Computed values

r2SCAN+rVV10 run on GeSe2 glass, reaction Se-Se + H2S → Se-SH + H-Se of one molecule with one Se-Se bond, at one 2.34 Å bond picked for a low transition state and for a low product, with the attacked Se bonded to 1 Se and 1 Ge, and the leaving Se to 1 Se and 1 Ge at an angle of 101° to the bond (remark: a learned potential made the glass; other bonds change too; a higher saddle may lie on the way; counted from a lower form of the glass) finished: ΔZPE‡ relative to the separated gas molecule and glass host = 0.03 eV